Calculated properties

With PBEsol, we obtain for Ni substituting for B in CuBC4N4 in P-43m (1 in 4) a total magnetic moment per cell of 1 Bohr magnetons and a largest local magnetic moment (spin contribution) of 0.174 Bohr magnetons.